Relaxed structures from a DFT study of interstitial O near the interface of amorphous La2O3 on amorphous SiO2

They can include metastable forms and reference structures, such as a clean host or a free molecule. Learned potentials proposed many of the starting structures, and made any amorphous part.

A periodic cell (La36O125Si35, charge -1, net moment 1 μB), relaxed in HSE06:
196
Lattice="11 0 0 0 11 0 0 0 26.0342" pbc="T T T"
Si 1.378 3.864 0.059
La 4.918 10.398 0.132
O 5.687 8.068 0.257
O 0.997 8.152 0.347
La 1.348 0.856 0.484
O 7.426 10.78 0.597
O 9.993 0.382 0.826
La 8.728 2.985 0.769
O 2.727 3.306 0.839
O 0.119 3.26 0.868
La 10.358 6.405 0.913
O 3.026 10.476 1.112
La 2.851 6.972 1.409
O 6.151 3.24 1.514
O 8.817 4.91 2.193
O 5.394 10.527 2.446
O 9.496 8.135 2.49
La 7.273 8.922 2.504
O 0.96 6.085 2.586
O 8.64 2.009 2.821
La 6.492 5.27 2.806
O 1.308 0.91 2.915
O 4.125 5.634 2.915
La 10.091 0.028 3.304
La 6.395 1.491 3.384
La 2.698 3.774 3.353
O 2.897 8.27 3.355
La 3.121 10.59 3.503
O 6.412 7.426 4.038
O 4.129 2.203 4.062
La 9.597 3.818 4.238
La 0.135 7.494 4.199
O 7.962 10.172 4.326
O 6.978 3.978 4.506
O 0.375 9.738 4.802
O 0.964 3.588 4.883
La 4.028 7.06 4.959
O 10.096 1.575 5.051
O 3.53 4.832 5.573
O 10.015 5.76 5.584
O 6.401 1.377 5.676
La 1.195 1.497 5.912
O 1.795 7.298 5.983
O 2.94 10.747 5.996
La 5.281 3.354 6.102
La 7.335 8.555 6.111
La 8.476 0.986 6.537
La 1.408 5.111 6.755
O 5.185 8.213 6.832
La 1.321 9.355 6.995
O 8.817 3.091 7.531
O 10.601 0.008 7.638
O 6.41 4.978 7.67
La 8.809 5.593 7.685
O 8.835 7.915 7.747
O 7.332 10.296 7.676
La 4.797 10.539 7.744
O 1.492 2.822 7.776
O 4.946 1.945 8.186
O 10.876 5.264 8.594
O 2.741 9.806 8.666
O 2.738 5.621 8.774
La 4.74 6.797 9.121
La 10.567 2.92 9.248
La 6.968 2.962 9.204
La 9.293 9.764 9.155
La 3.269 3.124 9.405
O 5.273 4.508 9.489
O 5.121 9.258 9.871
O 8.911 1.362 10.012
O 8.543 4.52 10.084
La 1.118 6.183 10.414
O 10.988 8.51 10.502
O 1.157 3.778 10.75
O 2.665 1.29 10.891
La 2.89 9.92 10.883
O 3.184 7.28 11.145
O 6.13 6.714 11.192
O 8.469 9.849 11.407
O 6.432 2.414 11.54
O 4.019 3.817 11.736
La 6.346 8.922 11.734
La 7.963 5.384 12.044
La 8.493 1.188 12.164
Si 5.346 3.192 12.447
O 4.795 10.571 12.486
La 1.977 2.644 12.557
La 10.237 8.775 12.645
O 10.669 6.312 12.665
La 4.227 6.119 12.801
O 10.971 1.495 12.965
O 1.543 9.735 13.054
O 8.798 3.41 13.211
O 6.01 4.48 13.159
O 1.926 5.078 13.303
O 8.174 7.61 13.372
O 4.652 2.106 13.489
Si 4.718 0.501 13.771
Si 0.539 5.662 13.866
O 5.67 7.716 13.945
O 9.458 10.735 13.973
Si 10.558 0.825 14.389
O 3.304 0.235 14.529
Si 2.014 10.236 14.497
Si 7.131 7.739 14.61
O 6.077 0.297 14.667
Si 9.405 3.522 14.687
O 10.675 4.548 14.692
O 0.899 6.86 14.972
O 0.824 0.136 15.175
O 9.915 2.078 15.254
O 3.491 6.404 15.447
O 2.452 8.935 15.38
O 7.38 9.126 15.434
O 8.227 4.073 15.683
O 7.439 6.582 15.717
Si 2.187 7.403 15.769
Si 6.714 10.493 15.922
O 5.623 4.801 16.194
Si 7.231 5.137 16.369
Si 4.217 5.462 16.606
O 7.817 0.389 16.7
O 5.482 10.203 16.933
O 3.109 4.341 16.979
O 2.072 7.382 17.39
O 0.991 2.891 17.748
O 4.468 6.447 17.865
Si 8.308 1.143 18.029
O 7.6 5.145 17.966
O 9.915 1.336 18.11
O 7.585 2.579 18.192
Si 2.398 3.543 18.188
Si 3.322 7.454 18.429
Si 5.204 9.875 18.476
O 3.434 2.382 18.609
O 3.917 8.926 18.587
Si 10.769 2.548 18.758
O 9.777 3.827 18.907
Si 8.155 3.933 18.882
O 6.533 9.154 19.104
O 4.862 0.244 19.27
O 7.897 0.336 19.354
O 1.988 4.517 19.424
Si 3.789 1.324 19.774
O 2.851 6.936 19.855
Si 7.63 9.917 20.028
O 0.372 2.164 20.221
O 9.069 9.198 20.248
O 2.451 0.557 20.253
O 7.653 4.045 20.412
Si 2.523 5.53 20.561
O 4.419 2.193 20.986
Si 1.126 1.006 21.081
O 3.872 4.844 21.112
O 0.34 8.192 21.227
O 0.086 10.785 21.157
Si 10.281 9.405 21.329
O 6.874 10.169 21.42
O 1.502 5.926 21.762
Si 4.421 3.541 21.871
Si 7.481 3.8 21.994
O 2.872 8.094 22.247
Si 1.354 7.479 22.275
O 5.905 3.86 22.365
O 1.662 1.531 22.514
O 8.028 2.344 22.486
O 8.187 4.983 22.81
O 9.568 9.432 22.764
Si 6.326 10.085 22.902
O 4.775 9.676 23.059
O 3.524 3.315 23.195
Si 3.888 8.371 23.453
O 6.398 0.535 23.606
O 7.19 9.009 23.734
Si 2.482 2.169 23.771
O 4.909 7.183 23.808
O 0.852 7.764 23.776
Si 7.574 1.64 23.892
Si 8.774 8.699 23.938
O 9.026 7.126 23.962
Si 8.34 5.68 24.262
O 8.809 0.846 24.594
O 1.381 2.962 24.671
O 3.392 1.313 24.784
O 3.072 8.684 24.826
O 0.979 10.319 24.777
O 7.002 2.712 24.912
O 6.901 5.986 24.966
Si 1.37 8.812 24.976
O 9.229 4.907 25.309
Si 5.535 6.808 25.286
O 9.195 9.293 25.371
La 4.875 3.45 25.746
O 1.402 5.435 25.921
Si 8.853 10.809 25.897
O 4.576 5.728 25.991

A periodic cell (La36O125Si35, charge -2), relaxed in HSE06:
196
Lattice="11 0 0 0 11 0 0 0 26.0342" pbc="T T T"
Si 1.325 3.889 0.083
La 4.898 10.453 0.117
O 5.601 8.096 0.233
O 0.97 8.22 0.301
La 1.288 0.861 0.494
O 7.379 10.748 0.529
O 9.939 0.38 0.816
La 8.69 3.033 0.768
O 0.081 3.216 0.859
O 2.683 3.363 0.866
La 10.298 6.536 0.914
O 3 10.504 1.083
La 2.799 7.037 1.415
O 6.137 3.362 1.527
O 8.841 5.009 2.146
O 5.387 10.684 2.414
O 0.869 6.228 2.583
O 9.411 8.284 2.558
La 7.184 9.119 2.626
La 6.531 5.453 2.708
O 8.604 2.079 2.792
O 1.196 0.836 2.894
O 4.137 5.709 2.883
La 10.01 0.068 3.308
O 2.926 8.357 3.301
La 2.805 3.814 3.393
La 6.339 1.679 3.522
La 3.147 10.7 3.466
O 4.003 2.024 3.813
O 6.373 7.511 4.037
La 9.641 3.886 4.195
La -0.001 7.513 4.28
O 7.072 4.156 4.382
O 7.803 10.481 4.362
O 1.047 3.63 4.873
La 4.007 7.188 4.927
O 0.113 9.747 4.943
O 10.033 1.679 5.055
O 3.709 4.902 5.617
O 10.031 5.736 5.622
La 1.155 1.478 5.88
O 6.341 1.812 5.866
O 1.761 7.314 5.963
O 2.801 10.726 5.981
La 5.744 4.022 6.32
La 7.292 8.305 6.299
La 8.364 0.939 6.459
La 1.528 5.096 6.77
O 5.051 8.344 6.753
La 1.221 9.336 7.027
O 6.723 6.156 7.156
O 8.615 3.1 7.602
O 10.624 0.309 7.742
O 1.616 2.781 7.729
O 7.386 10.229 7.717
La 8.928 5.633 7.843
O 9.174 7.999 7.793
La 4.728 10.446 7.813
O 0.026 5.134 8.605
O 5.38 4.231 8.7
O 2.649 9.748 8.688
O 5.049 1.482 8.818
O 2.844 5.589 8.813
La 4.92 6.629 8.972
La 10.659 2.736 9.13
La 9.368 9.85 9.19
La 6.991 2.682 9.334
La 3.381 2.964 9.352
O 5.116 9.012 9.805
O 9.013 1.323 10.14
O 8.463 4.559 10.104
La 1.215 6.027 10.44
O 0.131 8.621 10.586
O 1.192 3.646 10.702
O 2.583 1.144 10.912
La 2.763 9.753 10.895
O 6.105 6.539 11.153
O 3.119 7.243 11.283
O 8.47 9.789 11.436
O 4.152 3.74 11.628
La 6.326 8.817 11.649
O 6.566 2.366 11.693
La 7.987 5.289 12.091
La 8.574 1.101 12.289
La 2.012 2.53 12.504
Si 5.391 3.128 12.493
O 4.807 10.473 12.461
O 10.666 6.223 12.674
La 10.27 8.709 12.664
La 4.24 6.058 12.795
O 0.022 1.439 13.077
O 1.523 9.691 13.14
O 8.861 3.344 13.273
O 6 4.405 13.262
O 1.94 4.994 13.26
O 8.178 7.553 13.365
O 4.616 2.024 13.454
Si 4.736 0.416 13.733
Si 0.569 5.584 13.854
O 5.672 7.684 13.914
O 9.539 10.655 14.083
Si 10.623 0.765 14.496
O 3.362 0.143 14.555
O 6.118 0.262 14.619
Si 7.128 7.704 14.588
Si 2.049 10.181 14.561
Si 9.465 3.47 14.744
O 10.737 4.492 14.741
O 0.948 6.801 14.938
O 0.898 0.1 15.289
O 9.951 2.026 15.34
O 3.527 6.34 15.447
O 2.493 8.872 15.431
O 7.373 9.085 15.434
O 8.281 4.053 15.721
O 7.419 6.548 15.706
Si 2.217 7.332 15.764
Si 6.729 10.471 15.895
O 5.651 4.731 16.224
Si 7.252 5.106 16.372
Si 4.245 5.402 16.611
O 7.828 0.376 16.676
O 5.491 10.219 16.913
O 3.125 4.291 16.981
O 2.081 7.283 17.385
O 0.985 2.863 17.749
O 4.49 6.394 17.868
Si 8.299 1.135 18.01
O 7.617 5.147 17.972
O 9.906 1.31 18.139
O 7.589 2.578 18.174
Si 2.388 3.522 18.191
Si 3.338 7.407 18.41
Si 5.192 9.858 18.443
O 3.915 8.891 18.52
O 3.413 2.365 18.641
Si 10.767 2.53 18.765
O 9.781 3.812 18.91
Si 8.16 3.925 18.881
O 6.515 9.134 19.081
O 4.828 0.208 19.261
O 7.846 0.334 19.324
O 1.962 4.526 19.399
Si 3.774 1.295 19.792
O 2.879 6.923 19.852
Si 7.609 9.91 19.998
O 0.378 2.164 20.228
O 9.06 9.21 20.199
O 2.438 0.534 20.282
O 7.653 4.036 20.407
Si 2.511 5.522 20.546
O 4.419 2.156 21.001
Si 1.114 1.004 21.101
O 3.845 4.804 21.086
O 0.311 8.193 21.188
O 0.066 10.79 21.154
Si 10.257 9.41 21.3
O 6.868 10.158 21.395
O 1.488 5.936 21.739
Si 4.404 3.519 21.868
Si 7.464 3.807 21.991
Si 1.331 7.494 22.242
O 2.842 8.119 22.202
O 5.887 3.861 22.342
O 1.64 1.545 22.528
O 8.018 2.361 22.492
O 9.523 9.439 22.72
O 8.147 5 22.806
Si 6.299 10.107 22.872
O 4.747 9.702 22.988
O 3.506 3.32 23.189
Si 3.858 8.408 23.408
O 6.361 0.563 23.557
O 0.825 7.797 23.736
O 7.156 9.045 23.726
Si 2.458 2.191 23.789
O 4.877 7.218 23.764
Si 7.54 1.651 23.889
O 8.979 7.146 23.91
Si 8.739 8.718 23.909
Si 8.295 5.711 24.255
O 8.775 0.842 24.568
O 1.368 3.006 24.675
O 0.944 10.369 24.716
O 3.37 1.339 24.8
O 3.038 8.738 24.768
O 6.953 2.708 24.916
Si 1.342 8.865 24.926
O 6.855 6.029 24.956
O 9.192 4.96 25.307
Si 5.472 6.842 25.258
O 9.196 9.295 25.334
La 4.829 3.479 25.795
O 4.501 5.755 25.932
Si 8.818 10.803 25.873
O 1.301 5.461 25.957

A periodic cell (La36O124Si35), relaxed in r2SCAN:
195
Lattice="11 0 0 0 11 0 0 0 26.0342" pbc="T T T"
O 4.619 5.726 0.008
La 4.888 10.431 0.046
Si 1.433 3.834 0.088
O 0.945 8.136 0.333
O 5.723 8.077 0.273
La 1.323 0.788 0.502
O 7.399 10.843 0.579
La 8.741 2.97 0.691
O 9.968 0.421 0.83
La 10.45 6.262 0.773
O 2.764 3.255 0.874
O 0.126 3.401 0.939
O 3.012 10.421 1.085
La 2.862 7.016 1.379
O 6.181 3.272 1.493
O 8.809 5.047 2.095
O 5.375 10.665 2.383
O 0.908 6.101 2.546
La 7.186 9.121 2.59
O 8.706 2.092 2.759
La 6.539 5.332 2.767
O 9.455 8.731 2.844
O 1.254 0.86 2.942
O 4.168 5.69 2.909
La 6.413 1.643 3.309
O 2.819 8.34 3.291
La 10.016 0.079 3.393
La 2.824 3.735 3.412
La 3.182 10.695 3.517
O 4.203 2.066 4.033
O 6.433 7.473 4.046
La 9.809 3.883 4.11
La 0.177 7.665 4.178
O 7.632 10.663 4.421
O 7.007 3.85 4.458
O 1.08 3.523 4.894
La 4.051 7.204 4.867
O 9.979 1.726 5.131
O 0.306 9.862 5.242
O 10.194 5.783 5.536
O 3.627 4.957 5.579
O 1.84 7.325 5.78
O 3.073 10.544 5.972
La 1.047 1.339 6.052
La 7.287 8.379 6.269
La 5.535 3.994 6.364
La 8.255 1.158 6.567
La 1.491 5.143 6.698
O 5.048 8.443 6.828
La 1.681 9.155 7.135
O 6.586 6.047 7.218
O 5.969 1.832 7.308
O 8.576 3.299 7.563
La 8.955 5.733 7.657
O 7.406 10.258 7.672
O 10.351 0.658 7.838
O 1.514 2.828 7.753
O 9.113 8.065 7.785
La 4.918 10.617 7.798
O 0.037 5.217 8.546
O 2.447 6.948 8.492
O 4.71 4.234 8.702
O 2.769 10.815 8.758
La 4.752 6.773 8.899
La 9.369 9.935 9.125
La 10.488 2.896 9.161
La 6.886 3.154 9.31
La 3.098 2.496 9.454
O 4.997 9.068 9.771
O 8.619 4.779 9.994
O 8.659 1.617 10.17
La 1.105 6.335 10.32
O 5.281 1.736 10.489
O 0.232 8.708 10.492
O 1.252 3.62 10.642
La 2.773 9.839 10.875
O 6.095 6.467 11.137
O 2.569 1.136 11.321
O 3.145 7.153 11.278
O 8.45 9.884 11.361
La 6.34 8.736 11.623
Si 5.208 2.639 11.84
O 6.642 3.403 11.863
O 3.976 3.684 11.859
La 8.12 5.369 12.018
La 8.308 1.226 12.281
O 4.703 10.164 12.504
O 10.632 6.355 12.638
La 1.749 2.672 12.655
La 4.181 5.966 12.739
La 10.245 8.873 12.651
O 10.793 1.305 12.866
O 1.561 9.66 13.083
O 5.103 1.741 13.193
O 8.969 3.436 13.198
O 1.853 5.077 13.313
O 8.189 7.671 13.295
Si 4.783 0.231 13.682
Si 0.498 5.739 13.87
O 5.723 7.495 13.902
O 9.371 10.673 14.133
Si 10.52 0.762 14.386
O 3.358 0.256 14.469
Si 2.067 10.239 14.484
Si 7.178 7.632 14.57
O 6.133 10.981 14.583
Si 9.465 3.531 14.716
O 10.632 4.674 14.78
O 0.896 6.973 14.914
O 0.869 0.168 15.113
O 10.047 2.099 15.235
O 3.461 6.385 15.4
O 2.523 8.977 15.421
O 7.595 6.382 15.536
O 7.377 8.909 15.563
O 8.172 3.882 15.662
Si 2.2 7.436 15.745
Si 6.743 10.332 15.934
O 5.601 4.798 16.049
Si 7.227 5.028 16.304
Si 4.197 5.44 16.55
O 7.827 0.292 16.672
O 3.115 4.295 16.942
O 5.481 10.16 16.936
O 2.071 7.349 17.364
O 0.976 2.863 17.716
O 4.473 6.412 17.816
O 7.537 5.061 17.907
Si 8.299 1.068 18.003
O 9.905 1.29 18.07
O 7.548 2.495 18.162
Si 2.388 3.51 18.161
Si 3.322 7.414 18.406
Si 5.193 9.836 18.481
O 3.421 2.354 18.611
O 3.903 8.89 18.58
Si 10.749 2.512 18.723
Si 8.105 3.86 18.846
O 9.73 3.777 18.868
O 6.516 9.103 19.111
O 4.849 0.208 19.273
O 7.905 0.273 19.343
O 1.968 4.498 19.385
Si 3.767 1.285 19.775
O 2.862 6.895 19.837
Si 7.618 9.863 20.033
O 2.423 0.519 20.248
O 0.354 2.144 20.193
O 9.049 9.136 20.279
O 7.582 3.999 20.371
Si 2.508 5.492 20.537
O 4.388 2.139 21.009
Si 1.096 0.985 21.067
O 3.848 4.792 21.097
O 0.35 8.181 21.23
O 0.043 10.774 21.151
Si 10.27 9.377 21.344
O 6.852 10.135 21.421
O 1.484 5.887 21.738
Si 4.385 3.497 21.879
Si 7.439 3.784 21.962
Si 1.352 7.436 22.266
O 2.883 8.03 22.258
O 5.87 3.818 22.384
O 1.625 1.517 22.508
O 8.021 2.34 22.461
O 8.128 5.008 22.746
O 9.578 9.408 22.794
Si 6.316 10.056 22.908
O 4.765 9.643 23.1
O 3.481 3.295 23.211
Si 3.892 8.316 23.471
O 6.389 0.518 23.596
O 7.186 8.987 23.749
Si 2.456 2.119 23.775
O 4.935 7.146 23.835
O 0.84 7.709 23.771
Si 7.572 1.623 23.862
O 9.034 7.107 24.002
Si 8.772 8.684 23.967
Si 8.34 5.648 24.218
O 8.813 0.838 24.572
O 1.367 2.882 24.733
O 0.969 10.29 24.743
O 3.393 1.253 24.762
O 3.054 8.62 24.841
O 6.995 2.7 24.884
O 6.93 5.939 24.999
Si 1.348 8.777 24.955
O 9.281 4.813 25.179
Si 5.578 6.802 25.317
O 9.176 9.288 25.407
La 4.883 3.465 25.687
O 1.512 5.401 25.86
Si 8.84 10.819 25.9

A periodic cell (La72O249Si70, charge +2), relaxed in HSE06:
391
Lattice="11 11 0 -11 11 0 0 0 26.0342" pbc="T T T"
La -5.99 10.428 0.015
La 4.883 10.487 0.043
Si 1.344 3.873 0.075
Si 1.401 14.85 0.075
O 4.618 16.757 0.06
O -5.266 8.104 0.278
O 5.633 8.132 0.265
O 0.963 8.195 0.259
O 0.992 19.163 0.348
La -9.632 11.845 0.466
La 1.329 11.827 0.454
O -3.56 10.757 0.579
O 7.412 10.826 0.553
La -2.272 2.998 0.799
O 2.729 3.335 0.815
O 9.974 11.42 0.84
La -2.219 13.969 0.764
La -0.611 6.455 0.884
O -1.013 11.397 0.855
O 0.138 14.21 0.857
O 2.751 14.329 0.88
La -0.653 17.439 0.886
O 0.132 3.252 0.952
O 2.994 10.379 1.104
O -7.853 10.566 1.057
La 2.858 7.25 1.37
La 2.822 17.961 1.402
O 6.171 14.277 1.561
O -5.026 14.39 1.552
O -2.169 4.995 2.23
O -2.142 15.875 2.222
La 7.224 9.055 2.424
O 5.364 10.683 2.395
O -5.502 10.617 2.453
O -1.619 19.114 2.483
O 1.016 6.243 2.566
O -1.41 8.396 2.627
La -3.721 9.007 2.59
O 0.927 17.138 2.595
La -4.459 16.424 2.711
La -4.521 5.314 2.808
O 4.186 5.877 2.882
O 1.264 11.892 2.934
O -2.466 12.989 2.851
O 8.634 13.049 2.911
O -9.707 11.686 2.974
O 4.113 16.653 2.987
La 2.78 4.077 3.198
O -8.052 8.309 3.317
La -0.91 10.979 3.31
La 10.067 11.055 3.302
La -4.724 12.711 3.293
O 2.828 8.398 3.422
La -7.71 10.543 3.386
La 2.695 14.808 3.377
La 3.155 10.699 3.458
La 6.374 12.562 3.452
O 6.433 7.541 3.999
O -4.596 7.459 4.068
O 4.059 13.182 4.084
La -1.337 3.908 4.217
La 0.199 7.572 4.239
O -7.194 13.29 4.209
La -0.063 18.422 4.248
O 7.84 10.351 4.281
La -1.48 14.822 4.264
O -2.982 10.109 4.55
O -4.144 15.105 4.46
O 6.958 15.007 4.557
O 1.048 3.843 4.703
La 4.101 7.189 4.922
O 0.91 14.67 4.909
O -0.683 1.672 5.042
La -7.022 7.116 4.968
O 0.447 9.807 4.996
O -0.93 12.576 5.052
O -0.213 20.577 5.054
La 1.589 1.676 5.442
O 3.615 5.01 5.591
O -4.658 12.504 5.572
O -1.232 16.797 5.614
O -0.979 5.802 5.654
O 3.544 15.885 5.651
La 1.161 12.511 5.842
O -8.101 10.627 5.892
O 6.284 12.357 5.876
La 7.483 8.506 6.012
O 1.698 18.353 6.014
O 1.832 7.367 6.109
O 3.049 10.809 6.104
La -5.705 14.489 6.136
La -3.593 8.438 6.178
La 5.364 14.537 6.204
La -2.662 11.911 6.389
La 8.585 11.937 6.379
La 1.462 5.121 6.717
O 5.397 8.073 6.807
La 1.423 16.138 6.778
O -5.796 8.138 6.898
La 1.486 9.418 7.034
La 1.195 20.484 6.959
La 5.063 10.861 7.417
O -2.311 14.034 7.547
O 1.639 2.716 7.552
O -2.228 2.992 7.584
O -3.675 10.262 7.638
O 7.392 10.326 7.596
La -6.23 10.421 7.726
O -0.194 11.069 7.735
O 1.477 13.808 7.745
La -2.158 5.566 7.812
La -2.269 16.569 7.795
O -2.13 7.876 7.93
O 10.465 11.164 7.899
O -2.307 18.852 7.888
O -4.723 4.938 8.001
O -4.822 15.871 8.066
O -5.958 12.925 8.216
O 4.986 13.077 8.3
O -0.057 5.082 8.572
O -8.292 9.821 8.637
O -0.136 16.243 8.584
O 3.382 9.275 8.732
O 2.912 5.317 8.837
O 2.868 16.423 8.832
La 4.829 6.695 8.855
La -0.349 2.465 8.97
La -6.198 6.788 9.063
La 9.174 9.729 9.226
La -1.616 9.861 9.166
La -3.986 13.849 9.221
La -0.447 13.835 9.172
La -7.79 13.85 9.301
La 7.069 13.972 9.269
La 3.145 14.043 9.373
O 4.609 9.421 9.506
O -5.896 9.137 9.802
O -2.075 12.327 10.018
O -2.559 4.666 10.114
O 8.854 12.395 10.09
O -2.478 15.465 10.116
La 1.104 5.747 10.411
La 1.098 17.126 10.443
O 0.264 8.983 10.543
O -0.075 19.492 10.536
O 1.145 3.495 10.621
O 1.09 14.745 10.733
O -8.349 12.148 10.833
O 2.47 12.27 10.816
O 3.228 7.05 10.903
La -8.158 9.768 10.866
O 6.113 6.674 11.011
La 2.517 9.985 10.957
O -4.947 6.617 11.122
O 3.12 18.269 11.105
O -2.497 9.823 11.407
O 8.266 9.81 11.431
O -4.487 13.281 11.525
O -6.831 14.723 11.461
O 4.088 14.841 11.531
O 6.456 13.463 11.553
La -4.625 8.874 11.672
La 6.176 8.794 11.839
O 3.641 8.006 11.911
La -3.043 5.373 12.136
La -2.966 16.358 12.074
La -2.429 12.163 12.217
La 8.431 12.158 12.242
Si -5.612 14.09 12.342
O -6.184 10.489 12.443
O 4.761 10.624 12.398
Si 5.319 14.217 12.407
La 2.003 2.473 12.509
O -0.33 6.28 12.554
La 1.939 13.696 12.564
La -0.741 8.791 12.661
O -0.39 17.272 12.67
La -0.819 19.761 12.663
La 4.252 5.955 12.831
La 4.208 17.154 12.796
O 0.001 1.462 12.984
O -9.507 9.683 13.039
O 1.893 4.998 13.09
O 1.466 9.8 13.125
O 0.036 12.504 13.059
O -4.974 15.383 13.075
O -2.216 3.382 13.219
O -2.176 14.396 13.233
O 5.929 15.489 13.181
O 1.912 16.107 13.198
O -2.826 7.62 13.351
O -6.398 13.05 13.357
O 4.547 13.132 13.392
O -2.874 18.596 13.353
Si -6.293 11.446 13.712
Si 4.689 11.526 13.708
Si 0.55 5.622 13.756
Si 0.537 16.65 13.85
O 5.681 7.607 13.941
O -5.322 7.729 13.864
O -1.47 10.706 13.993
O 9.458 10.725 13.977
Si -0.431 0.803 14.41
O -7.736 11.218 14.425
Si -9.005 10.188 14.474
O 3.309 11.236 14.511
Si -0.399 11.808 14.471
O -0.301 4.537 14.615
Si 7.132 7.724 14.638
Si -3.881 7.761 14.589
Si 2.022 10.241 14.562
O 6.063 11.343 14.588
Si -1.58 3.515 14.686
O -4.963 11.311 14.651
Si -1.562 14.507 14.715
O -0.246 15.478 14.667
O 0.974 6.83 14.816
O 0.913 17.839 14.942
O -10.18 11.082 15.184
O -1.066 2.073 15.251
O -8.517 8.897 15.338
O 2.496 8.899 15.349
O 0.851 11.129 15.286
O -1.103 13.051 15.293
O 3.506 6.321 15.378
O -3.657 9.155 15.399
O 7.321 9.167 15.362
O 3.496 17.366 15.427
O -2.741 4.111 15.667
O -3.596 6.591 15.678
Si 2.223 7.355 15.696
O -2.713 15.125 15.691
O -3.516 17.617 15.766
Si 2.201 18.374 15.76
Si -4.319 10.518 15.923
Si 6.688 10.55 15.876
O -5.328 15.806 16.149
O 5.631 15.781 16.192
Si -3.768 5.149 16.364
Si -3.732 16.156 16.402
Si 4.249 5.425 16.58
O 7.8 11.447 16.635
Si 4.217 16.427 16.607
O -3.208 11.418 16.685
O -5.538 10.226 16.939
O 5.469 10.26 16.893
O 3.164 4.289 16.955
O 3.098 15.315 16.968
O 2.081 7.314 17.309
O 2.073 18.359 17.372
O 1.006 2.884 17.706
O 4.488 6.449 17.803
O 0.948 13.909 17.759
O 4.461 17.423 17.855
O -3.387 5.17 17.95
Si -2.723 12.156 18.035
Si 8.298 12.165 17.993
O -3.403 16.15 17.998
O -1.095 1.349 18.064
O -1.117 12.345 18.134
Si 2.417 3.514 18.166
O -3.443 13.595 18.204
O 7.586 13.604 18.192
Si 2.372 14.535 18.189
Si 3.326 7.447 18.359
Si 5.187 9.888 18.432
Si 3.319 18.434 18.424
O 3.899 8.93 18.478
Si -5.812 9.868 18.483
O -7.092 8.909 18.559
O -7.571 13.345 18.612
O 3.396 13.364 18.607
Si -0.226 2.554 18.712
O -1.202 3.846 18.849
Si -0.254 13.551 18.791
Si -2.821 3.958 18.868
Si -2.875 14.932 18.93
O -1.256 14.819 18.978
O -4.479 9.142 19.096
O 6.508 9.156 19.064
O -6.16 11.215 19.308
O 4.841 11.235 19.254
O -3.156 11.339 19.346
O 7.885 11.32 19.29
O 2.011 4.515 19.381
O 1.983 15.521 19.42
O 2.866 6.943 19.792
Si -7.234 12.303 19.797
Si 3.774 12.316 19.773
O 2.855 17.928 19.856
Si -3.381 9.91 20.014
Si 7.618 9.911 19.986
O 0.364 2.171 20.179
O -1.926 9.222 20.218
O 9.055 9.192 20.226
O 0.379 13.163 20.239
O -8.575 11.546 20.282
O 2.448 11.54 20.272
O -3.286 4.093 20.408
Si 2.548 5.538 20.506
O -3.415 15.046 20.452
Si 2.508 16.527 20.565
O -6.615 13.19 21.008
O 4.419 13.19 20.976
O 3.903 4.86 21.06
Si -9.916 12.018 21.07
Si 1.13 12.005 21.099
O 3.836 15.83 21.15
O 0.364 8.212 21.152
O 0.074 10.801 21.199
O 0.361 19.224 21.212
O 0.03 21.811 21.155
Si -0.714 9.405 21.301
Si -0.734 20.406 21.308
O -4.123 10.135 21.424
O 6.874 10.175 21.388
O 1.533 5.944 21.709
O 1.481 16.937 21.758
Si 4.439 14.532 21.869
Si -6.624 14.555 21.864
Si -3.491 3.842 21.982
Si -3.579 14.816 22.036
Si 1.381 7.501 22.195
O 2.899 8.122 22.189
O 5.928 14.881 22.326
Si 1.355 18.491 22.263
O 2.89 19.073 22.265
O -5.153 14.835 22.441
O 1.694 12.534 22.528
O -9.412 12.564 22.51
O -3.002 13.378 22.546
O 8.058 13.393 22.492
O -1.425 9.361 22.738
O -1.439 20.387 22.749
O -2.809 5.017 22.837
Si -4.646 10.048 22.909
Si 6.339 10.123 22.874
O -2.902 16.019 22.855
O -6.197 9.646 23.122
O 4.781 9.732 23.052
O 3.604 14.269 23.236
O -7.582 14.393 23.16
Si 3.898 8.413 23.404
Si -7.103 8.339 23.477
O -4.572 11.492 23.638
O 6.423 11.575 23.578
O 0.863 7.794 23.694
O -3.783 8.973 23.747
O 7.182 9.051 23.736
Si -8.582 13.214 23.747
O 4.929 7.239 23.787
Si 2.524 13.148 23.782
O 0.846 18.78 23.768
O -6.089 7.152 23.862
Si -2.196 8.676 23.948
Si -3.435 12.637 23.932
Si 7.593 12.681 23.883
Si -2.241 19.714 23.946
O -1.934 7.108 24.082
O -2.025 18.136 24.065
Si -2.648 5.663 24.307
Si -2.729 16.692 24.312
O -2.166 11.88 24.621
O 8.835 11.897 24.587
O 1.318 2.968 24.695
O 0.967 10.361 24.719
O -7.63 12.378 24.741
O 1.437 13.952 24.693
O -7.929 8.668 24.844
O 3.058 8.723 24.77
O -10.004 10.329 24.799
O 3.405 12.276 24.824
Si 1.354 8.847 24.883
O 7.008 13.727 24.933
O -4.088 5.963 25.021
O -4.035 13.655 25
O -4.166 16.981 25.049
Si 1.373 19.811 24.968
Si -5.434 6.823 25.336
Si 5.48 6.866 25.29
O -1.835 15.898 25.349
O -1.76 4.876 25.354
O -1.755 9.314 25.359
O 9.204 9.338 25.363
La -6.17 14.552 25.645
La 4.905 14.492 25.756
Si -2.127 10.81 25.895
Si 8.855 10.852 25.875
O 1.387 16.424 25.947
O 1.342 5.448 25.956
O 4.464 5.825 25.973
